DFT results

Within PBE+D3, SnO2 (space group I4/m) (remark: doubtful: it includes the strain energy of another functional's geometry) is found to have an energy of formation of -1.39 eV per atom. In the lab, SnO2 (tetragonal, P42/mnm) shows a formation enthalpy of -577.6 kJ/mol (298.15 K).
Within r²SCAN, BaPbS₂ (space group P2₁/c) is found to have an energy of formation of -1.56 eV per atom.
A sheet of GaTaTe4 (space group P2/m) (1 layer) was studied in r²SCAN (remark: doubtful: it includes the strain energy of another functional's geometry), where its energy of formation equals -0.21 eV per atom.
Within PBEsol, PrAu2Al2 (space group P4/nmm) is found to have an energy of formation of -0.70 eV per atom.